{"compound": "InGa3Te4", "space_group": "P3m1", "method": "HSE06@PBE", "calculated bandgap [eV]": 0.64}
{"compound": "wurtzite MgO", "space_group": "P63mc", "method": "GW (G0W0 from PBE)", "calculated bandgap [eV]": 5.66, "experimental value": "MgO (cubic, Fm-3m): band gap 7.5 eV"}
{"compound": "SnMgO2", "space_group": "#99", "method": "HSE06@PBE", "calculated bandgap [eV]": 2.23}
{"compound": "WMo3Se2Te6", "space_group": "#156", "system": "(0001)-plane biaxial strain: +2.4%, cell clamped out of plane", "method": "r2SCAN+rVV10", "remark": "doubtful: the gap is so narrow that the bands may be crossed or inverted", "calculated bandgap [eV]": 0.12}